{"compound": "CdC4N2H4Cl2 (100)", "space_group": "No. 12", "system": "thickness t = 17.3 Å", "method": "DFT (PBEsol)", "ionization energy [eV]": 6.4}
{"compound": "ordered CaSn0.75Ge0.25N2", "space_group": "No. 166", "method": "hybrid DFT (HSE06)", "calculated widest gap near the Fermi level [eV]": 2.552, "calculated gap between filled and empty levels [eV]": 2.552}
{"compound": "Ba8IrO2", "space_group": "No. 2", "method": "DFT (r2SCAN)", "lattice constant a [Å]": 7.308, "lattice constant b [Å]": 8.903, "lattice constant c [Å]": 8.903}
{"compound": "Zr2Ta2WC5", "space_group": "No. 8", "system": "neutral missing C atom (site 3 of 5), 30 atoms/cell", "method": "DFT (PBEsol)", "density of states within about 0.4 eV of the Fermi level [states/eV per atom]": 0.312}
{"compound": "ScVFe2 (110)", "space_group": "No. 123", "system": "thickness t = 6.2 Å", "method": "DFT (r2SCAN)", "remark": "doubtful", "work function [eV]": 4.0}
{"compound": "Cd5SSeTe3", "space_group": "Cm", "system": "(010) surface, 4.4 Å film", "method": "DFT (PBEsol)", "surface energy [J/m²]": 0.2}
{"compound": "C15 TiCo2", "space_group": "Fd-3m", "system": "Y substituting for Ti, 1 in 8", "method": "hybrid DFT (HSE06)", "remark": "doubtful: it includes the strain energy of another functional's geometry", "substitution energy [eV]": 0.7}
{"compound": "SrLaIr", "space_group": "No. 156", "method": "HSEsol", "density of states within about 0.4 eV of the Fermi level [states/eV per atom]": 0.394}
{"compound": "ScAuIn", "space_group": "P63/mmc", "system": "(11-20) surface, 9.5 Å film", "method": "r2SCAN+SOC", "calculated band gap [eV]": 0.0}
{"compound": "FrGaP", "space_group": "No. 71", "method": "SCAN+rVV10", "density of states within about 0.4 eV of the Fermi level [states/eV per atom]": 0.214}
{"compound": "Ir4Cu", "space_group": "I4/m", "system": "(101) surface, 6.4 Å film", "method": "SCAN+rVV10", "work function [eV]": 5.1}
{"compound": "Y2Au3AgGa4", "space_group": "No. 115", "method": "r2SCAN+SOC", "density of states within about 0.4 eV of the Fermi level [states/eV per atom]": 0.424}